Simulation summary

r2SCAN+rVV10 predicts that ordered KSe<sub>0.5</sub>S<sub>1.5</sub> (P2<sub>1</sub>/c) has a Se–S nearest-neighbor distance of 2.18 Å and a K–S nearest-neighbor distance of 3.10 Å.